Computed values

Crystal & Space group & System & Functional & Remark & Result & measured \\
\hline
orthorhombic La2Al3Si & No. 25 & - & HISS & - & shear modulus (Hill average) 63.12 GPa; Young's modulus (Hill average) 148.4 GPa; Poisson's ratio (Hill average) 0.175; longitudinal speed of sound in a polycrystal 6.003 km/s; transverse speed of sound in a polycrystal 3.767 km/s; elastic Debye temperature 427.7 K & - \\
rhombohedral ZnSiN2 & No. 160 & - & vdW-DF2 & - & computed band gap 1.18 eV & - \\
tetragonal YScCu & No. 129 & - & DFT-r2SCAN & - & formation energy -0.18 eV/atom & - \\
hexagonal HfZrIn & No. 194 & - & PET-OMAD-S (machine-learned potential) & - & shear modulus (Hill average) 48.06 GPa; Young's modulus (Hill average) 124.8 GPa; elastic constant C11 177.0 GPa; elastic constant C12 91.67 GPa; elastic constant C13 48.77 GPa; elastic constant C33 196.6 GPa & - \\
K2BaMnBr6 & P-3m1 & - & DFT-r2SCAN & doubtful & hole mass (harmonic mean over directions) 2.167 m_e & - \\
cubic TiTa2Mo & No. 216 & - & DFT-PBEsol & - & volume 16.6 Å³/atom & - \\
rhombohedral BaMg2As2O8 & No. 148 & at 6 GPa & DFT-r2SCAN & - & static dielectric constant 8.1 & - \\
monoclinic Ca2Pd2Ru2Si3Ge & No. 5 & - & PET-OMat-S (machine-learned potential) & - & transverse speed of sound in a polycrystal 3.183 km/s; elastic Debye temperature 405.5 K & - \\
ZnMoN2 & P63/mmc & - & PET-MAD-S 1.6+D3(BJ) (machine-learned potential) & - & lowest optical phonon at the zone centre (negative if imaginary) 77.91 cm⁻¹ & - \\
BeO2 & Pa-3 & - & DFT-HSE06 & - & volume 6.5 Å³/atom & - \\
hexagonal La3RhAl3Sn2 & No. 189 & - & DFT-HSE06 & - & density of states within about 0.2 eV of the Fermi level 0.242 states/eV per atom & - \\
Al7P2As3N2 & R3m & - & SCAN & doubtful: it includes the strain energy of another functional's geometry & formation energy -0.60 eV/atom & - \\
tetragonal Ba2TaO4 & No. 139 & at 6 GPa & DFT-r2SCAN & - & change in volume -4.161 % & - \\
trigonal LiAlTe2 & No. 156 & - & RPA@r²SCAN & - & formation energy -0.77 eV/atom & - \\
tetragonal V3Se2 & No. 139 & - & HISS & - & computed band gap 0.00 eV & - \\
orthorhombic MnNiIrPt & No. 47 & on the lattice of VNiIrPt & DFT-HSE06 & doubtful; without LO-TO splitting & highest zone-center phonon frequency 269 cm-1 & - \\
monoclinic Pt5Cd & No. 12 & on the lattice of Pt5Zn & DFT-HSE06 & - & density of states within about 0.2 eV of the Fermi level 0.684 states/eV per atom & - \\
rhombohedral NaGeP & No. 160 & - & DFT (LDA) & - & lowest optical phonon at the zone centre (negative if imaginary) 109.9 cm⁻¹ & - \\
monoclinic PbCdSn2Se4 & No. 12 & - & DFT-PBEsol & - & lowest optical phonon at the zone centre (negative if imaginary) 51.01 cm⁻¹ & - \\
trigonal CdZn5S5Se & No. 156 & - & DFT (LDA) & - & volume 20.3 Å³/atom & - \\
monoclinic NaAlSe2O8 & No. 12 & - & rMS-RPBEl & - & mean electron effective mass 0.62 m_e & - \\
rhombohedral CdCN2 & No. 166 & +1.5% uniaxial strain along [1-100] & PET-OMat-S (machine-learned potential) & - & mean lattice thermal conductivity at 300 K 3.847 W/(m K); lattice thermal conductivity across the c axis at 300 K 3.373 W/(m K); lattice thermal conductivity along the c axis at 300 K 4.795 W/(m K); mean lattice thermal conductivity at 300 K with a single isotope of each element 3.864 W/(m K) & - \\
orthorhombic ordered W1.5Mo0.5Co & No. 42 & on the lattice of Nb3MoCo2 & MS1 & - & density of states within about 0.2 eV of the Fermi level 0.951 states/eV per atom & - \\
hexagonal Hf2Zr2Al3 & No. 191 & - & DFT-PBEsol & without LO-TO splitting & highest zone-center phonon frequency 414 cm-1 & - \\
Cs2ScCl5 & P4/mmm & - & DFT-PBEsol & doubtful & mean electron effective mass 2.49 m_e & - \\
rhombohedral ordered Rb2Se0.5Te0.5 & No. 166 & -2.4% biaxial strain in the (11-20) plane & DD-RSH-CAM & - & computed band gap 3.78 eV & - \\
CsGeTlCl6 & P312 & - & HSE12 & - & computed band gap 2.79 eV & - \\
CrB-type TaB & - & - & DFT-HSE06 & - & computed band gap 0.00 eV & band gap 0 eV (a metal, no gap) \\
monoclinic BaSrPtBr & No. 11 & on the lattice of BaSrPtI & MACE-MPA-0 (machine-learned potential) & without LO-TO splitting & highest zone-center phonon frequency 110 cm-1 & - \\
rhombohedral AcKSe2 & No. 166 & - & r²SCAN+D3(BJ) & - & volume 33.9 Å³/atom & - \\
tetragonal Ag2ZnGeTe4 & No. 121 & - & rSCAN & doubtful: it includes the strain energy of another functional's geometry & formation energy -0.19 eV/atom & - \\
AgBSe2 & C2/m & - & GAM & - & volume 23.0 Å³/atom & - \\